{"formula": "rhombohedral Fr2GeO12Te3", "sg": "R-3m", "xc": "DFT (r2SCAN)", "field gradient Vzz (Te) [×10²¹ V/m²]": -16.2, "field gradient's asymmetry (Te)": 0.25}
{"formula": "CoC4N2H4Cl2", "sg": "Cmmm", "xc": "r2SCAN+rVV10", "field gradient Vzz (Co) [×10²¹ V/m²]": 11.1, "field gradient's asymmetry (Co)": 0.95, "quadrupole coupling size (Co) [MHz]": 113, "highest NQR line (Co) [MHz]": 21.8, "field gradient Vzz (C) [×10²¹ V/m²]": 3.06, "field gradient's asymmetry (C)": 0.88}
{"formula": "monoclinic CrGaV", "sg": "C2/m", "xc": "DFT (r2SCAN)", "field gradient Vzz (V) [×10²¹ V/m²]": -0.81, "field gradient's asymmetry (V)": 0.03, "quadrupole coupling size (V) [MHz]": 1.02, "highest NQR line (V) [MHz]": 0.219, "field gradient Vzz (Cr) [×10²¹ V/m²]": 1.13, "field gradient's asymmetry (Cr)": 0.87}
{"formula": "triclinic C16H11MnN4O3", "sg": "P-1", "xc": "r2SCAN+rVV10", "field gradient Vzz (Mn) [×10²¹ V/m²]": 7.48, "field gradient's asymmetry (Mn)": 0.06, "quadrupole coupling size (Mn) [MHz]": 59.7, "highest NQR line (Mn) [MHz]": 17.9}
{"formula": "monoclinic La5Sn", "sg": "C2/m", "xc": "DFT (r2SCAN)", "field gradient Vzz (Sn) [×10²¹ V/m²]": 3.48, "field gradient's asymmetry (Sn)": 0.63}
{"formula": "triclinic La6O12Sn", "sg": "P-1", "xc": "DFT (r2SCAN)", "field gradient Vzz (Sn) [×10²¹ V/m²]": 8.75, "field gradient's asymmetry (Sn)": 0.14}
{"formula": "elpasolite Cl6Cs2LiU", "xc": "r2SCAN+U", "field gradient Vzz (Cs) [×10²¹ V/m²]": 0.00, "field gradient Vzz (Li) [×10²¹ V/m²]": 0.00, "field gradient Vzz (U) [×10²¹ V/m²]": 0.00, "field gradient Vzz (Cl) [×10²¹ V/m²]": 3.35, "field gradient's asymmetry (Cl)": 0.00, "quadrupole coupling size (Cl) [MHz]": 6.61}
{"formula": "tetragonal Ga3Pd2Rh", "sg": "P4/mmm", "xc": "DFT (r2SCAN)", "field gradient Vzz (Rh) [×10²¹ V/m²]": 1.65, "field gradient's asymmetry (Rh)": 0.00, "field gradient Vzz (Pd) [×10²¹ V/m²]": 2.44, "field gradient's asymmetry (Pd)": 0.00, "quadrupole coupling size (Pd) [MHz]": 38.9, "highest NQR line (Pd) [MHz]": 11.7}